Crystal & System & Theory & Remark & d(H–Cl) at the TS (bond formed) [Å] & R(O-H) in the transition-state geometry, bond broken [Å] & R(Al-Cl) in the transition-state geometry, bond broken [Å] & Lower bound on the size of the imaginary frequency along the reaction coordinate at the TS [cm-1] \\
\hline
amorphous SiO2 with a surface OH concentration of 4.1 per nm² & reaction O-H* + (O)2AlCl* → (O)3Al* + HCl (later ligand exchange; following O-H* + AlCl3 → O-AlCl2* + HCl and then O-H* + O-AlCl2* → (O)2AlCl* + HCl; the grafted Al is bonded to two O and one OH of the surface), 1.45 nm² surface cell & r2SCAN+rVV10 & one patch of a glass that a learned potential made & 1.32 & 1.85 & 2.46 & 74 \\